HSE06 hybrid DFT gives thortveitite-type Co2P2O7 a magnetization M of 0.5 μB/atom.

DFT (PBEsol) predicts that NaNiO2 (space group P2/c) (on the lattice of NaMnO2) has a magnetization M of 0.0 μB/atom.

HSEsol predicts that Gd3S2F4 (space group I4/mmm, No. 139) (+1.5% [001] uniaxial strain) has a magnetization M of 2.3 μB/atom.

OFR2 gives Ba2PtNiO6 (space group Fm-3m) a magnetization M of 0.4 μB/atom.